Computed values

BaF2 in Fm-3m, cleavage on the (211) plane, fluorite-type structure, cut between atomic planes 1.26 Å apart, with Ba and F outermost on both sides by PBEsol on rescaled r2SCAN geometries (remark: not checked against measurements; the clean faces are a reconstruction, which may need heat to form) => work of cleavage into two relaxed (1×1) surfaces 0.951 J/m2
Pd at the coincidence interface of Rh(111) with Ti-terminated TiN(111), one solute atom per 1.00 nm², matched at 16:13 surface cells, rotated by 13.9°, TiN strained by -0.4% and -0.4% by GGA-PBEsol (remark: not checked against measurements; an idealized interface, with no sites tried inside the TiN) => minimum segregation energy over all sites, relative to a substitutional site in bulk Rh (negative if bound) -0.14 eV